Simulation summary

Crystal  Space group  Functional  Aggregate compressional wave velocity VP [km s⁻¹]  Polycrystalline transverse sound velocity [km s⁻¹]  Debye temperature derived from elastic moduli [K]
ordered Ta₀.₅Nb₀.₅Al₂  F4̄3m  PET-MAD-S 1.6 (machine-learned potential)  6.546  3.929  518.9
AsBe₂P₃Si₂  C2  PBEsol  7.888  4.774  611.0
half-Heusler PtSnTi  F4̄3m  PET-OMAD-S (machine-learned potential)  4.579  2.308  286.8
IrRuScZr  F4̄3m  MACE-MPA-0 (machine-learned potential)  5.116  2.696  347.3
AsAuLaNa  F4̄3m  PET-OMat-S (machine-learned potential)  3.356  1.746  200.2
HfPd₂V₂  Cmcm  PBEsol  4.628  1.980  269.0
AgBaBiSr  F4̄3m  PET-OMAD-S (machine-learned potential)  2.852  1.608  165.3
InLu₃S  Pm3̄m  PET-MAD-S 1.6 (machine-learned potential)  3.986  2.203  250.1
MgLaZnIn  F-43m  PBEsol  3.730  1.905  221.3
VFeCoZn  F-43m  SevenNet-l3i5 (machine-learned potential)  5.892  2.053  306.0
Ge₂LaNi₈Y  Immm  PBEsol  5.392  2.796  387.7
Ba2MgSeO6  Fm-3m  MACE-MPA-0+D3(BJ) (machine-learned potential)  6.201  3.552  501.7
B6As5N  P31m  PBEsol  8.245  5.257  749.9
RuTa₄TiW₄  P1̄  PBEsol  4.808  2.432  321.3
AsB₂P  Cm  PBEsol  9.089  5.862  824.4
Al₉NbTi₂  P3̄m1  PBEsol  7.456  4.332  574.3